compound	symmetry	system	experimental value	method	remark	result
Ta$_2$O$_5$	Pmmn	(010) surface plane, 19.5 Å film	-	vdW-DF	-	ionization potential 5.43 eV
Ga2TeSe	Cm	sheet, 1 layer	-	PET-OMat-S (machine-learned potential)	doubtful: it includes the strain energy of another functional's geometry	enthalpy of formation -0.41 eV/atom
HgZnSSe	Pmm2	Hg-site In, 1 in 8	-	r2SCAN meta-GGA	-	lattice constant a 4.054 angstrom; b-axis length 4.117 angstrom; c-axis lattice parameter 5.881 angstrom; doped-site bond distance d$_{avg}$, averaged over the 4 nearest neighbours 2.566 angstrom; change in cell volume per atom 1.113 %
PdNi	-	(100) film, about 13 Å thick ({111} on the underlying cubic axes), with Au for the outermost Pd	-	DFT (PBE)	-	computed energy band gap 0.00 eV
TaW$_2$	P-3m1	-	-	DFT (PBE)	-	volume per atom 16.7 Å^3/atom
WO$_3$	Pmmn	W-site Nb, under -1% of biaxial strain in the (100) plane, 1 in 8	undoped WO3 (P21/c): band gap 2.7 eV (indirect)	HSE03	doubtful: the moment doesn't fit the electron count, so bands are partly filled on this k-mesh	computed largest gap near E$_F$ 1.688 eV; computed energy gap between occupied and unoccupied states 0.000 eV; total spin moment per cell 0.500 μ_B; maximum local spin moment 0.079 μ_B
MoWSe$_4$	P-3m1	Se-site As (site 2 of 4), 4.17% As	-	DFT-LDA	-	computed energy gap between occupied and unoccupied states 0.000 eV
CoFe$_2$Mn	P4mm	(110) surface plane, 7.9 Å film	-	PET-OMat-S (machine-learned potential)	-	surface energy 2.43 J/m^2